Computed values

In2PAs (P3m1) | PBEsol | density of states within about 0.4 eV of the Fermi level 0.398 states/eV per atom | energy relative to the P-3m1 order with 12% unlike pairs -0.927 meV/atom
pyrite-type SiN2, (001)-plane biaxial strain: -2.4% | PET-OMAD-S+D3(BJ) (machine-learned potential) | energy relative to the unstrained cell 23.82 meV/atom | mean in-plane stress, positive in tension -22.68 GPa
AuInSn (P4mm, No. 99), 4 GPa | PBEsol | volume 21.3 Å³ per atom
Cu3VS3Te (R3m, No. 160) | HSE06 | computed band gap 1.72 eV